With r2SCAN, we obtain for PbTaO2N (P31) a density of 10.66 g/cm^3, an energy relative to competing phases of 101 meV atom⁻¹ and a cohesive energy Ec of 6.05 eV atom⁻¹. With r2SCAN, we obtain for Co2WN3 (Cmc21) a density of 8.41 g/cm^3, an energy relative to competing phases of 153 meV atom⁻¹, a cohesive energy Ec of 5.37 eV atom⁻¹ and a D(EF) of 0.21 per eV per atom.